{"compound": "Al2FeB2", "space_group": "P4/mbm", "system": "B_Fe⁰ center, calculated in a cell of 40 atoms", "method": "vdW-DF2", "density of states within about 0.4 eV of the Fermi level [states/eV per atom]": 0.339, "spin polarisation near the Fermi level [%]": 1.15, "net spin moment of the cell [μB]": 1.703, "largest spin moment on one atom [μB]": 0.397}
{"compound": "NiRu2B2", "space_group": "P4/mbm", "system": "Al_Ni center, site fraction 1/8", "method": "r2SCAN+rVV10", "density of states within about 0.4 eV of the Fermi level [states/eV per atom]": 0.613}
{"compound": "AgPt3La2Ge4", "space_group": "P-4m2", "system": "Vac_Pt⁰ center (4-fold site), calculated in a cell of 30 atoms", "method": "r2SCAN+SOC", "density of states within about 0.4 eV of the Fermi level [states/eV per atom]": 0.406}
{"compound": "SnPdLu", "space_group": "P31m", "system": "Hf_Lu center, site fraction 1/9", "method": "hybrid DFT (HSE06)", "density of states within about 0.4 eV of the Fermi level [states/eV per atom]": 0.281}
{"compound": "1T-TiSe2", "space_group": "P-3m1", "system": "Ge_Ti center, site fraction 1/9", "method": "DFT-LDA", "density of states within about 0.4 eV of the Fermi level [states/eV per atom]": 0.361}
{"compound": "ZnNi7", "space_group": "Fm-3m", "method": "vdW-DF2", "density of states within about 0.4 eV of the Fermi level [states/eV per atom]": 1.300, "spin polarisation near the Fermi level [%]": -38.52, "largest spin moment on one atom [μB]": 0.456}
{"compound": "TaNiSi", "space_group": "F-43m", "method": "DFT (PBEsol)", "density of states within about 0.4 eV of the Fermi level [states/eV per atom]": 0.751}
{"compound": "PtTaSe2Te2", "space_group": "P-3m1", "system": "Se_Pt⁰ center, calculated in a cell of 24 atoms", "method": "hybrid DFT (HSE06)", "density of states within about 0.4 eV of the Fermi level [states/eV per atom]": 0.287}
{"compound": "MgScNi4", "space_group": "F-43m", "system": "Zn substituting for Ni, 1 in 16", "method": "hybrid DFT (HSE06)", "density of states within about 0.4 eV of the Fermi level [states/eV per atom]": 0.413}
{"compound": "CaPd2Sb", "space_group": "Pnma", "method": "SCAN+rVV10", "density of states within about 0.4 eV of the Fermi level [states/eV per atom]": 0.311}
{"compound": "NiMgSi3", "space_group": "C2/m", "system": "Fe_Ni center, site fraction 1/10", "method": "DFT-LDA", "density of states within about 0.4 eV of the Fermi level [states/eV per atom]": 0.278}
{"compound": "In2AgMnTe4", "space_group": "I-42m", "method": "DFT (PBEsol)", "density of states within about 0.4 eV of the Fermi level [states/eV per atom]": 0.317, "spin polarisation near the Fermi level [%]": -64.11, "largest spin moment on one atom [μB]": 3.914}